First-principles data

Calculations on a surface Ru atom (bonded to 6 Al and 4 Ru, and to O of the adsorbate; 0.1 Å above the adsorbate-free surface's top heavy atom; one of 2 alike) beside reacted N2O (split into N2 (on Ru) and O (on Al and Ru)) on bare RuAl(110) (coverage 1.00 per nm²) with PBEsol ΔSCF on r²SCAN+rVV10 geometries (remark: its lab check passed, but had no case like this; other products may be lower) yield a Ru 3d5/2 core-level shift with respect to the substrate line of 0.37 eV.